r²SCAN+rVV10 predicts that polar orthorhombic (Pca21) HfO2 with Sr on 3.12% of the cation sites and Nb on 6.25% of the cation sites (stress-free, one quasi-random Hf29Nb2SrO64 cell) (remark: not checked against measurements) has a lattice constant a of 5.242 Å, a lattice constant b of 5.026 Å and a lattice constant c of 5.055 Å.
r²SCAN+rVV10 gives Zn+Sn co-substituted rocksalt GaN (cation-site fractions: 4.17% Zn, 4.17% Sn) (stress-free, Ga44Zn2Sn2N48 SQS supercell, one configuration) (remark: not checked against measurements) a lattice constant a of 4.233 Å.
DFT-LDA predicts that GaN, layered hexagonal, buckling suppressed by constraint, cation-site dopants Li (2.08%) and Ti (4.17%) (stress-free, Ga45Ti2LiN48 SQS supercell, one configuration) (remark: not checked against measurements) has a lattice constant a of 3.284 Å and a lattice constant c of 4.647 Å.
DFT-LDA gives calcium-doped ZnO, rocksalt phase, doping level 41.7% of cation sites (stress-free, Zn28Ca20O48 SQS supercell, one configuration) (remark: not checked against measurements) a lattice constant a of 4.444 Å.